Relaxed structures from a DFT study of these cases:
- N on O's site with added H near the interface of amorphous Al2O3 on bixbyite In2O3(001)
- N on O's site near the interface of amorphous Al2O3 on bixbyite In2O3(001)

They can include metastable forms and reference structures, such as a clean host or a free molecule. Learned potentials proposed many of the starting structures, and made any amorphous part.

A periodic cell (Al44In48NO137, charge +5, net moment 2 μB), relaxed in r2SCAN:
230
Lattice="10.1571 0 0 0 10.1571 0 0 0 26.5713" pbc="T T T"
O 6.726 4.144 0.048
O 2.153 4.554 0.181
O 3.915 9.342 0.295
In 0.2 4.957 0.99
In 2.65 7.727 0.965
In 0.228 9.8 1.062
In 7.971 2.728 1.156
In 2.767 2.764 1.17
In 5.31 5.403 1.161
In 7.635 7.72 1.172
In 5.269 0.494 1.275
O 9.331 1.233 2.056
O 1.227 6.412 2.11
O 6.339 9.078 2.127
O 4.272 3.972 2.186
O 4.01 6.747 2.303
O 1.733 9.131 2.399
O 3.679 1.296 2.526
O 8.837 4.159 2.466
O 6.771 6.289 2.487
O 9.1 8.644 2.46
O 6.539 1.72 2.565
O 1.423 3.615 2.587
In 7.85 0.11 3.301
In 2.695 5.209 3.275
In 10.031 2.682 3.641
In 0.5 7.732 3.627
In 5.529 7.712 3.633
In 4.951 2.641 3.724
In 2.679 0.13 3.959
In 7.814 5.208 4.009
O 4.028 8.697 4.724
O 8.775 1.257 4.829
O 1.373 1.692 4.793
O 6.465 3.658 4.788
O 9.127 6.792 4.783
O 6.818 9.171 4.832
O 3.68 4.117 4.869
O 1.752 6.323 4.856
O 9.23 4.014 5.237
O 6.347 6.42 5.217
O 1.27 9.088 5.183
O 4.12 1.315 5.252
In 5.251 9.939 6.143
In 0.17 0.473 6.156
In 2.708 2.685 6.166
In 7.793 2.675 6.156
In 5.239 4.878 6.172
In 0.172 5.575 6.172
In 2.69 7.759 6.156
In 7.783 7.76 6.16
O 6.351 1.335 7.147
O 1.285 4.046 7.165
O 4.122 6.414 7.164
O 9.225 9.098 7.17
O 1.721 1.272 7.544
O 6.806 4.103 7.527
O 3.662 9.171 7.51
O 9.109 1.706 7.59
O 4.022 3.645 7.648
O 8.765 6.349 7.555
O 6.445 8.725 7.595
O 1.371 6.831 7.652
In 7.778 0.141 8.31
In 2.702 5.24 8.345
In 0.458 2.718 8.639
In 5.591 2.688 8.674
In 4.912 7.743 8.657
In 9.969 7.764 8.726
In 2.689 0.137 9.013
In 7.769 5.227 9.028
O 9.098 3.65 9.842
O 6.439 6.799 9.842
O 6.853 1.273 9.894
O 4.051 1.697 9.886
O 1.687 4.187 9.933
O 8.703 9.192 9.92
O 3.668 6.307 9.961
O 1.33 8.757 10.002
O 4.133 9.092 10.231
O 1.212 1.389 10.256
O 6.345 4.036 10.29
O 9.201 6.44 10.363
In 5.322 0.433 11.113
In 2.651 2.727 11.1
In 7.736 2.712 11.244
In 0.106 4.852 11.233
In 5.276 5.582 11.23
In 2.762 7.78 11.205
In 0.039 10.078 11.159
In 7.748 7.757 11.255
O 4.119 3.927 12.175
O 6.35 9.095 12.2
O 9.12 1.361 12.359
O 1.256 6.454 12.368
N 3.116 0.676 12.452
O 6.275 1.766 12.619
O 8.76 4.08 12.617
O 9.263 8.824 12.644
O 2.248 9.771 12.634
O 1.369 3.595 12.687
O 6.744 6.33 12.679
O 4.006 6.858 12.688
In 2.736 5.203 13.221
In 7.65 0.148 13.41
O 3.272 1.294 13.617
In 0.195 7.542 13.799
In 10.012 2.666 13.86
In 4.896 2.846 13.861
In 5.51 7.741 13.939
In 7.843 5.2 14.124
O 3.764 4.545 14.847
O 8.795 6.862 14.852
O 6.961 9.011 14.866
In 2.345 9.809 14.898
O 6.553 3.76 15.084
O 4.242 9.02 15.073
O 0.854 1.148 15.198
O 8.435 1.315 15.158
O 1.643 7.832 15.233
O 5.565 1.453 15.32
O 9.288 3.986 15.334
O 6.256 6.436 15.589
Al 7.062 2.183 15.807
Al 7.869 7.96 15.898
Al 4.769 0.146 16.151
Al 9.662 0.568 16.244
O 1.587 3.739 16.34
Al 6.066 4.897 16.41
O 3.158 0.886 16.547
Al 3.131 4.639 16.473
O 9.257 9.068 16.556
Al 10.104 4.545 16.778
Al 1.832 1.997 16.934
Al 1.541 7.159 16.897
O 0.081 6.251 17.09
O 4.675 4.006 17.181
O 7.55 4.825 17.442
O 2.891 6.098 17.45
O 7.245 2.084 17.539
O 5.746 9.866 17.51
O 7.553 7.777 17.643
O 0.381 1.213 17.675
O 1.203 8.478 18.014
Al 9.496 8.268 18.298
O 9.755 3.846 18.436
O 2.397 2.874 18.52
Al 7.636 6.229 18.508
Al 7.982 3.34 18.588
Al 5.886 8.357 18.585
Al 6.435 0.856 18.731
Al 4.147 3.216 18.692
O 4.088 8.152 18.79
O 6.014 6.534 19.137
Al 2.472 8.735 19.24
O 4.896 1.747 19.337
Al 0.577 0.72 19.407
Al 3.69 6.422 19.356
O 9.477 9.605 19.546
Al 1.058 3.579 19.565
O 8.903 6.901 19.555
O 2.281 0.241 19.744
O 6.806 3.988 19.713
O 4.152 4.637 19.712
O 6.648 9.484 19.727
O 7.645 1.582 19.93
O 2.147 7.209 20.075
O 0.248 2.196 20.333
Al 5.869 5.371 20.627
O 1.805 4.718 20.677
Al 8.095 9.917 20.739
Al 3.919 0.982 20.793
Al 6.49 2.642 20.962
O 4.437 6.497 21.111
Al 8.517 6.83 21.338
O 3.064 2.409 21.506
Al 3.59 4.171 21.524
Al 1.506 6.314 21.479
O 5.565 1.25 21.708
O 7.198 5.777 21.74
O 3.697 9.519 21.733
Al 9.329 2.337 21.792
O 5.397 3.982 21.785
O 7.871 8.43 21.825
O 9.984 6.144 22.039
O 9.088 0.584 22.053
O 7.791 3.076 22.071
Al 3.991 7.778 22.206
O 0.228 3.411 22.711
O 2.354 7.307 22.722
O 1.435 0.925 22.944
Al 1.913 2.785 22.983
Al 6.84 4.26 23.126
O 2.838 4.443 23.095
Al 2.887 10.136 23.189
Al 10.111 0.039 23.422
Al 6.974 8.355 23.384
Al 5.697 1.183 23.465
Al 9.904 4.986 23.473
O 5.23 7.863 23.493
O 0.068 8.527 23.931
O 6.897 10.063 24
O 4.074 0.9 24.09
O 6.173 2.733 24.108
O 8.323 4.718 24.153
O 5.92 5.374 24.256
O 0.904 5.808 24.534
O 7.881 7.336 24.46
Al 1.731 7.595 24.499
O 2.536 9.23 24.597
O 1.791 2.971 24.741
O 9.486 1.05 24.788
Al 4.932 6.703 24.887
Al 2.513 4.779 24.982
O 3.206 6.666 25.254
Al 7.904 0.42 25.399
Al 7.43 5.699 25.401
Al 9.399 7.777 25.403
Al 0.516 2.163 25.616
O 4.319 4.373 25.618
Al 3.238 0.37 25.741
Al 5.569 2.994 25.744
O 6.041 6.821 26.316
O 0.893 8.009 26.275
O 8.576 9.19 26.314
O 6.864 1.408 26.391
O 1.615 1.042 26.548
O 4.277 1.866 26.454
O 9.681 3.229 26.541
O 8.813 6.338 26.542

A periodic cell (Al44In48NO137, charge +5), relaxed in HSE06:
230
Lattice="10.1571 0 0 0 10.1571 0 0 0 26.5713" pbc="T T T"
O 9.632 3.229 0.014
O 8.841 6.361 0.042
O 6.56 4.06 0.126
O 1.987 4.526 0.327
O 3.892 9.477 0.346
In 2.7 7.783 0.956
In 7.906 2.697 1.116
In 0.105 4.962 1.097
In 0.236 9.849 1.071
In 5.309 0.567 1.234
In 2.733 2.788 1.237
In 7.629 7.764 1.169
In 5.365 5.423 1.27
O 9.33 1.243 2.091
O 1.216 6.437 2.15
O 6.324 9.1 2.132
O 4.226 4.032 2.237
O 4.016 6.785 2.334
O 1.729 9.168 2.404
O 3.683 1.332 2.534
O 8.77 4.126 2.486
O 6.803 6.341 2.533
O 9.089 8.675 2.481
O 6.522 1.733 2.612
O 1.41 3.615 2.707
In 7.834 0.124 3.289
In 2.667 5.242 3.283
In 9.995 2.666 3.646
In 0.488 7.759 3.612
In 5.525 7.755 3.63
In 4.931 2.662 3.722
In 2.675 0.149 3.942
In 7.803 5.214 4.021
O 4.019 8.722 4.734
O 8.754 1.251 4.846
O 1.353 1.677 4.821
O 6.443 3.675 4.795
O 9.123 6.795 4.785
O 6.808 9.188 4.84
O 3.663 4.131 4.901
O 1.74 6.337 4.882
O 9.203 4.017 5.248
O 6.332 6.434 5.226
O 1.262 9.094 5.18
O 4.103 1.33 5.256
In 0.158 0.466 6.14
In 2.69 2.685 6.149
In 7.771 2.675 6.133
In 0.161 5.578 6.144
In 2.672 7.776 6.138
In 7.772 7.763 6.132
In 5.231 9.95 6.12
In 5.225 4.887 6.152
O 6.33 1.339 7.134
O 1.264 4.045 7.145
O 4.101 6.414 7.147
O 9.217 9.093 7.159
O 6.778 4.098 7.514
O 8.755 6.346 7.541
O 3.647 9.171 7.509
O 1.699 1.275 7.581
O 9.093 1.699 7.579
O 6.429 8.731 7.573
O 3.991 3.628 7.672
O 1.364 6.843 7.661
In 7.762 0.137 8.246
In 2.68 5.239 8.286
In 0.436 2.718 8.603
In 5.577 2.686 8.648
In 4.909 7.731 8.607
In 9.945 7.749 8.697
In 2.676 0.116 9.012
In 7.759 5.214 8.989
O 6.861 1.269 9.846
O 9.083 3.632 9.815
O 6.425 6.784 9.8
O 4.04 1.654 9.922
O 1.634 4.212 9.881
O 3.671 6.249 9.919
O 8.653 9.17 9.87
O 1.302 8.76 10.04
O 4.125 9.044 10.205
O 1.237 1.369 10.318
O 6.344 4.021 10.261
O 9.182 6.431 10.341
In 5.38 0.369 11.02
In 2.649 2.806 10.991
In 2.747 7.681 11.115
In 10.086 10.095 11.074
In 7.719 2.703 11.214
In 0.065 4.835 11.206
In 5.283 5.57 11.186
In 7.721 7.731 11.22
O 4.112 3.913 12.088
O 6.347 9.074 12.186
O 9.071 1.343 12.345
O 1.238 6.416 12.348
N 3.264 0.368 12.547
O 6.253 1.721 12.552
O 1.36 3.554 12.628
O 8.737 4.067 12.578
O 6.732 6.315 12.624
O 9.242 8.827 12.584
O 3.985 6.822 12.652
O 2.496 9.56 12.72
In 2.727 5.163 13.158
In 7.621 0.113 13.423
O 3.226 1.206 13.45
In 0.128 7.518 13.725
In 9.999 2.641 13.822
In 4.943 2.847 13.768
In 5.485 7.708 13.926
In 7.818 5.192 14.091
O 3.714 4.337 14.712
O 8.753 6.856 14.809
O 6.943 8.958 14.873
O 6.532 3.735 15
O 4.221 9.057 15.03
O 0.787 1.037 15.113
In 2.291 9.748 15.077
O 8.404 1.27 15.165
O 5.557 1.425 15.224
O 9.279 3.98 15.247
O 1.472 7.889 15.203
O 6.183 6.378 15.472
Al 7.036 2.181 15.763
Al 7.841 7.901 15.937
Al 4.795 0.149 16.132
Al 9.631 0.495 16.237
O 1.538 3.661 16.281
Al 3.086 4.573 16.322
Al 6.02 4.871 16.342
O 3.162 0.901 16.509
O 9.2 9.01 16.627
Al 10.052 4.524 16.722
Al 1.464 7.104 16.825
Al 1.826 1.984 16.953
O 2.858 6.123 16.97
O 4.62 3.984 17.105
O 10.147 6.23 17.076
O 7.48 4.838 17.333
O 7.16 2.163 17.481
O 5.756 9.935 17.526
O 0.417 1.106 17.638
O 7.453 7.656 17.663
O 1.208 8.329 18.081
O 9.72 3.767 18.32
Al 9.495 8.134 18.332
O 2.377 2.826 18.484
Al 7.938 3.381 18.595
Al 5.965 8.431 18.598
Al 6.433 0.976 18.726
Al 4.092 3.268 18.652
Al 7.533 6.068 18.657
O 4.148 8.196 18.796
O 5.97 6.673 19.328
Al 2.49 8.616 19.293
Al 0.611 0.64 19.389
O 4.872 1.82 19.361
Al 0.987 3.538 19.461
O 4.175 4.708 19.647
Al 4.041 6.555 19.62
O 8.865 6.891 19.595
O 9.511 9.533 19.558
O 7.206 4.538 19.709
O 6.769 9.622 19.715
O 2.296 0.15 19.756
O 7.546 1.964 19.807
O 2.4 7.134 20.239
O 0.228 2.134 20.26
O 1.757 4.667 20.467
Al 3.94 0.961 20.816
Al 8.2 9.682 20.807
Al 6.069 5.456 20.852
Al 6.47 2.599 21.095
Al 3.613 4.136 21.346
O 4.616 6.493 21.341
Al 8.671 6.745 21.409
O 3.102 2.401 21.522
Al 9.34 2.308 21.73
O 5.431 3.953 21.654
Al 1.742 6.089 21.655
O 5.587 1.209 21.757
O 3.736 9.54 21.809
O 7.886 8.309 21.883
O 9.096 0.546 22.009
O 7.382 5.728 21.97
O 7.805 3.011 22.14
O 10.149 6.116 22.095
Al 4.034 7.802 22.369
O 0.2 3.423 22.618
O 2.651 4.674 22.728
O 2.417 7.349 22.843
O 1.437 1.004 22.945
Al 1.883 2.891 22.898
Al 2.895 0.063 23.218
Al 7.064 4.233 23.27
Al 10.14 0.078 23.439
Al 5.731 1.168 23.539
Al 10.026 4.983 23.523
Al 6.961 8.268 23.475
O 5.241 7.784 23.654
O 0.112 8.579 23.961
O 6.926 10.026 24.013
O 4.086 0.977 24.119
O 6.177 2.749 24.152
O 6.166 5.387 24.244
O 8.508 4.667 24.294
O 7.995 7.353 24.514
O 0.934 5.896 24.62
Al 1.78 7.706 24.555
O 2.52 9.358 24.64
O 1.724 3.183 24.655
O 9.496 1.094 24.777
Al 4.88 6.369 24.975
Al 2.402 4.914 25.246
Al 7.953 0.372 25.411
O 4.176 4.616 25.432
Al 7.518 5.786 25.389
Al 9.485 7.792 25.45
O 3.168 6.816 25.466
Al 0.507 2.271 25.595
Al 5.322 3.277 25.621
Al 3.24 0.48 25.768
O 0.919 8.103 26.33
O 8.646 9.178 26.338
O 4.257 2.011 26.442
O 6.071 6.746 26.351
O 1.616 1.172 26.529
O 6.946 1.215 26.504

A periodic cell (Al44In48NO137, charge +4, net moment 1 μB), relaxed in HSE06:
230
Lattice="10.1571 0 0 0 10.1571 0 0 0 26.5713" pbc="T T T"
O 9.628 3.22 0.023
O 6.552 4.044 0.139
O 8.843 6.353 0.05
O 1.982 4.51 0.319
O 3.894 9.468 0.354
In 2.702 7.774 0.969
In 7.905 2.686 1.13
In 0.109 4.948 1.114
In 0.237 9.843 1.085
In 5.309 0.558 1.248
In 2.733 2.781 1.247
In 7.636 7.755 1.184
In 5.375 5.415 1.29
O 9.329 1.236 2.098
O 6.328 9.091 2.14
O 4.226 4.022 2.24
O 1.221 6.432 2.152
O 4.022 6.776 2.341
O 1.733 9.161 2.409
O 3.682 1.326 2.541
O 8.765 4.12 2.496
O 6.81 6.335 2.546
O 9.094 8.668 2.489
O 6.521 1.724 2.621
O 1.401 3.618 2.703
In 7.836 0.117 3.307
In 2.671 5.236 3.297
In 0.492 7.75 3.629
In 4.931 2.657 3.738
In 9.995 2.662 3.663
In 5.531 7.749 3.651
In 2.677 0.143 3.96
In 7.806 5.209 4.046
O 4.019 8.715 4.737
O 1.357 1.674 4.816
O 6.446 3.669 4.805
O 9.124 6.791 4.797
O 6.809 9.178 4.848
O 8.756 1.25 4.852
O 3.666 4.125 4.899
O 1.739 6.333 4.883
O 6.333 6.427 5.239
O 1.263 9.088 5.185
O 4.107 1.324 5.263
O 9.208 4.013 5.258
In 5.235 9.945 6.142
In 0.16 0.463 6.157
In 2.691 2.685 6.166
In 7.773 2.67 6.157
In 5.223 4.88 6.178
In 0.165 5.575 6.17
In 2.675 7.765 6.154
In 7.774 7.759 6.16
O 6.338 1.334 7.144
O 1.269 4.04 7.161
O 4.098 6.41 7.16
O 9.215 9.09 7.17
O 6.787 4.093 7.523
O 3.647 9.166 7.5
O 1.705 1.266 7.554
O 9.096 1.695 7.587
O 8.756 6.343 7.552
O 6.429 8.73 7.586
O 4.006 3.643 7.659
O 1.359 6.827 7.656
In 7.765 0.135 8.29
In 2.682 5.234 8.334
In 0.443 2.708 8.624
In 4.901 7.73 8.629
In 5.577 2.679 8.668
In 9.955 7.749 8.719
In 2.674 0.114 9.004
In 7.766 5.207 9.011
O 9.085 3.627 9.828
O 6.426 6.776 9.791
O 6.841 1.256 9.874
O 4.035 1.66 9.856
O 1.656 4.176 9.907
O 3.656 6.287 9.945
O 8.683 9.177 9.893
O 1.313 8.746 10.005
O 4.13 9.054 10.192
O 1.194 1.367 10.253
O 6.354 4.016 10.265
O 9.191 6.423 10.345
In 2.635 2.717 11.042
In 5.317 0.391 11.075
In 10.153 10.07 11.131
In 7.727 2.689 11.234
In 0.074 4.824 11.222
In 5.277 5.561 11.189
In 7.715 7.741 11.214
In 2.76 7.755 11.184
O 4.119 3.888 12.062
O 6.331 9.073 12.194
N 3.186 0.549 12.372
O 9.101 1.336 12.382
O 1.244 6.416 12.371
O 6.278 1.712 12.563
O 1.333 3.561 12.627
O 8.723 4.068 12.599
O 6.751 6.328 12.59
O 9.217 8.806 12.586
O 2.328 9.684 12.581
O 3.99 6.812 12.664
In 2.748 5.133 13.13
In 7.624 0.1 13.42
O 3.232 1.283 13.471
In 0.114 7.504 13.723
In 4.901 2.751 13.778
In 9.993 2.669 13.862
In 5.485 7.708 13.932
In 7.775 5.203 14.102
O 3.69 4.247 14.683
In 2.365 9.883 14.828
O 8.77 6.845 14.871
O 6.982 8.929 14.877
O 6.549 3.645 14.999
O 4.221 8.998 15.072
O 0.819 1.148 15.223
O 8.435 1.215 15.205
O 5.585 1.337 15.228
O 1.37 8.114 15.195
O 9.299 4.049 15.267
O 6.115 6.227 15.329
Al 7.042 2.108 15.768
Al 7.89 7.936 15.974
Al 4.76 0.118 16.155
Al 9.665 0.469 16.293
O 1.531 3.709 16.328
Al 3.085 4.584 16.272
Al 6.01 4.798 16.3
O 3.163 0.91 16.478
Al 10.075 4.601 16.741
O 2.873 6.192 16.742
Al 1.518 7.217 16.731
O 9.172 9.001 16.779
Al 1.798 1.969 16.889
O 4.593 3.988 17.1
O 0.051 6.328 17.137
O 7.449 4.827 17.333
O 7.169 2.157 17.488
O 7.222 7.563 17.563
O 5.718 9.957 17.568
O 0.425 1.098 17.691
O 1.317 8.362 18.077
O 9.72 3.813 18.329
Al 9.68 8.079 18.38
O 2.371 2.792 18.481
Al 4.074 3.261 18.64
Al 7.941 3.398 18.582
Al 7.471 6.079 18.632
Al 5.972 8.435 18.588
Al 6.458 0.981 18.73
O 4.179 8.166 18.817
Al 2.551 8.629 19.316
Al 0.676 0.644 19.415
O 4.904 1.852 19.392
Al 0.997 3.534 19.443
O 5.992 6.697 19.456
O 4.17 4.709 19.638
O 8.836 6.908 19.551
O 9.642 9.474 19.633
O 7.204 4.543 19.711
Al 4.071 6.552 19.676
O 6.85 9.616 19.685
O 2.372 0.166 19.787
O 7.576 1.974 19.812
O 0.248 2.135 20.268
O 2.417 7.146 20.26
O 1.757 4.671 20.459
Al 3.938 0.964 20.819
Al 8.259 9.653 20.797
Al 6.086 5.446 20.88
Al 6.459 2.589 21.077
Al 3.618 4.146 21.35
O 4.582 6.43 21.407
Al 8.666 6.732 21.384
O 3.107 2.406 21.534
Al 9.323 2.307 21.708
O 5.432 3.942 21.662
Al 1.745 6.084 21.657
O 5.588 1.197 21.761
O 3.753 9.522 21.83
O 7.901 8.296 21.882
O 9.1 0.545 22.014
O 7.399 5.717 21.992
O 7.789 2.997 22.143
O 10.146 6.113 22.077
Al 4.029 7.787 22.397
O 0.186 3.416 22.612
O 2.633 4.668 22.73
O 1.445 0.994 22.947
Al 1.872 2.886 22.888
O 2.407 7.345 22.859
Al 2.903 0.056 23.227
Al 7.067 4.211 23.283
Al 10.141 0.079 23.442
Al 5.739 1.158 23.538
Al 10.02 4.979 23.513
Al 6.972 8.258 23.474
O 5.253 7.772 23.667
O 0.11 8.581 23.971
O 6.935 10.015 24.017
O 4.097 0.964 24.13
O 6.181 2.735 24.166
O 8.512 4.654 24.303
O 6.172 5.372 24.255
O 7.999 7.344 24.521
O 1.715 3.174 24.648
O 0.926 5.89 24.616
Al 1.778 7.702 24.566
O 2.524 9.352 24.65
O 9.497 1.089 24.785
Al 4.882 6.351 24.984
Al 2.396 4.902 25.238
Al 7.956 0.363 25.419
O 4.17 4.6 25.417
Al 7.523 5.779 25.394
O 3.169 6.805 25.471
Al 9.487 7.785 25.457
Al 0.506 2.267 25.602
Al 5.318 3.266 25.628
Al 3.244 0.473 25.778
O 0.922 8.093 26.334
O 8.649 9.17 26.347
O 6.072 6.73 26.359
O 1.617 1.167 26.534
O 6.947 1.202 26.514
O 4.255 2.002 26.451

A periodic cell (Al44In48NO137, charge +3), relaxed in HSE06:
230
Lattice="10.1571 0 0 0 10.1571 0 0 0 26.5713" pbc="T T T"
O 9.617 3.213 0.023
O 8.838 6.348 0.046
O 6.539 4.031 0.145
O 1.974 4.496 0.308
O 3.889 9.46 0.353
In 2.695 7.767 0.975
In 7.896 2.677 1.137
In 0.107 4.934 1.123
In 0.232 9.837 1.092
In 7.634 7.747 1.189
In 5.302 0.55 1.254
In 2.727 2.775 1.251
In 5.375 5.409 1.298
O 9.321 1.229 2.097
O 1.217 6.428 2.149
O 6.324 9.082 2.139
O 4.22 4.014 2.236
O 4.019 6.768 2.34
O 1.729 9.155 2.408
O 3.674 1.319 2.54
O 8.754 4.115 2.499
O 9.092 8.661 2.49
O 6.513 1.715 2.622
O 6.809 6.328 2.55
O 1.386 3.62 2.694
In 7.829 0.109 3.317
In 2.667 5.229 3.305
In 0.487 7.74 3.641
In 4.925 2.651 3.747
In 9.988 2.659 3.674
In 5.53 7.741 3.664
In 2.673 0.134 3.971
In 7.801 5.202 4.063
O 4.011 8.704 4.734
O 1.352 1.669 4.801
O 6.441 3.661 4.809
O 9.117 6.785 4.803
O 6.803 9.168 4.849
O 8.749 1.247 4.851
O 3.66 4.117 4.891
O 1.731 6.326 4.881
O 6.328 6.418 5.245
O 1.255 9.079 5.185
O 4.106 1.315 5.259
O 9.204 4.007 5.264
In 0.149 0.456 6.167
In 2.686 2.68 6.173
In 7.764 2.662 6.177
In 5.215 4.873 6.197
In 0.159 5.569 6.192
In 2.67 7.75 6.168
In 7.769 7.755 6.182
In 5.231 9.938 6.159
O 6.337 1.322 7.152
O 1.267 4.034 7.17
O 4.09 6.404 7.172
O 9.203 9.086 7.178
O 1.7 1.255 7.509
O 6.783 4.084 7.529
O 3.64 9.159 7.484
O 9.082 1.686 7.589
O 4.009 3.65 7.64
O 8.748 6.336 7.559
O 6.424 8.722 7.594
O 1.349 6.807 7.656
In 7.753 0.131 8.339
In 2.681 5.216 8.375
In 0.436 2.699 8.629
In 4.892 7.727 8.65
In 5.56 2.661 8.688
In 9.955 7.747 8.738
In 2.665 0.117 8.985
In 7.76 5.199 9.03
O 4.008 1.657 9.777
O 9.078 3.626 9.829
O 6.423 6.771 9.801
O 6.796 1.233 9.914
O 1.67 4.13 9.935
O 8.703 9.175 9.911
O 3.646 6.299 9.961
O 1.323 8.726 9.977
O 1.13 1.345 10.162
O 4.13 9.057 10.172
O 6.352 4.009 10.266
O 9.187 6.415 10.352
In 2.599 2.609 11.108
In 5.211 0.419 11.171
In 7.726 2.668 11.236
In 0.085 4.818 11.225
In 5.267 5.549 11.197
In 2.773 7.809 11.215
In 7.71 7.753 11.219
In 0.061 10.054 11.175
O 4.12 3.889 12.061
O 6.326 9.078 12.202
N 3.183 0.777 12.271
O 9.126 1.333 12.386
O 1.254 6.435 12.366
O 2.259 9.836 12.46
O 6.316 1.737 12.607
O 8.725 4.059 12.596
O 6.749 6.324 12.598
O 9.213 8.798 12.593
O 1.314 3.592 12.655
O 3.997 6.835 12.671
In 2.756 5.135 13.106
In 7.63 0.112 13.414
O 3.28 1.358 13.558
In 0.138 7.522 13.729
In 4.885 2.75 13.8
In 10.002 2.663 13.87
In 5.503 7.726 13.92
In 7.798 5.201 14.087
O 3.745 4.347 14.692
In 2.425 9.931 14.697
O 8.804 6.827 14.868
O 7.006 8.934 14.872
O 6.558 3.673 15.008
O 4.243 8.988 15.079
O 0.844 1.162 15.225
O 8.458 1.224 15.207
O 1.406 8.169 15.179
O 5.616 1.351 15.264
O 9.302 4.041 15.286
O 6.196 6.295 15.38
Al 7.071 2.131 15.765
Al 7.871 7.895 15.956
Al 4.765 0.124 16.149
Al 9.691 0.45 16.271
O 1.556 3.733 16.328
Al 3.101 4.627 16.271
Al 6.028 4.827 16.295
O 3.177 0.911 16.47
Al 10.098 4.619 16.736
Al 1.536 7.265 16.713
Al 1.808 1.962 16.848
O 2.88 6.222 16.791
O 9.181 8.986 16.753
O 4.608 4.022 17.104
O 0.071 6.353 17.135
O 7.459 4.833 17.347
O 7.186 2.163 17.493
O 7.263 7.579 17.594
O 5.719 9.956 17.574
O 0.432 1.1 17.677
O 1.315 8.384 18.08
O 9.734 3.829 18.329
Al 9.67 8.064 18.348
O 2.384 2.784 18.471
Al 4.083 3.266 18.623
Al 7.955 3.402 18.576
Al 7.477 6.077 18.642
Al 5.978 8.439 18.588
Al 6.474 0.981 18.72
O 4.186 8.17 18.83
Al 2.552 8.627 19.311
Al 0.68 0.633 19.389
O 4.927 1.871 19.399
Al 1.012 3.522 19.427
O 5.991 6.687 19.45
O 4.173 4.705 19.641
O 8.847 6.891 19.558
O 9.637 9.468 19.618
O 7.193 4.521 19.72
Al 4.068 6.548 19.666
O 6.845 9.618 19.693
O 2.379 0.164 19.79
O 7.601 1.964 19.818
O 0.257 2.124 20.254
O 2.412 7.141 20.255
O 1.765 4.657 20.458
Al 3.936 0.961 20.811
Al 8.264 9.649 20.786
Al 6.075 5.439 20.877
Al 6.449 2.594 21.052
Al 3.606 4.138 21.342
O 4.579 6.433 21.401
Al 8.665 6.726 21.381
O 3.101 2.397 21.535
Al 1.743 6.079 21.65
Al 9.304 2.302 21.673
O 5.422 3.941 21.67
O 5.583 1.2 21.755
O 3.754 9.52 21.832
O 7.905 8.293 21.879
O 9.098 0.542 22.007
O 7.391 5.716 21.987
O 7.775 2.991 22.137
O 10.145 6.105 22.075
Al 4.026 7.784 22.393
O 0.171 3.405 22.593
O 2.624 4.662 22.729
Al 1.856 2.876 22.876
O 2.403 7.34 22.855
O 1.442 0.988 22.95
Al 2.903 0.055 23.226
Al 7.057 4.204 23.275
Al 10.133 0.08 23.436
Al 5.738 1.158 23.529
Al 10.019 4.966 23.505
Al 6.97 8.254 23.466
O 5.25 7.766 23.663
O 0.107 8.582 23.969
O 6.931 10.011 24.012
O 4.097 0.961 24.13
O 6.18 2.729 24.169
O 8.507 4.65 24.295
O 6.17 5.367 24.253
O 7.996 7.343 24.517
O 1.693 3.172 24.636
O 0.92 5.885 24.611
Al 1.776 7.697 24.563
O 2.527 9.345 24.646
O 9.489 1.083 24.784
Al 4.877 6.341 24.982
Al 2.388 4.894 25.228
Al 7.949 0.356 25.419
O 4.162 4.589 25.403
Al 7.522 5.778 25.386
O 3.165 6.796 25.467
Al 9.484 7.782 25.455
Al 0.497 2.262 25.601
Al 5.31 3.257 25.629
Al 3.241 0.467 25.777
O 0.92 8.087 26.329
O 8.645 9.164 26.346
O 6.068 6.719 26.357
O 1.612 1.161 26.529
O 6.94 1.192 26.515
O 4.248 1.994 26.451
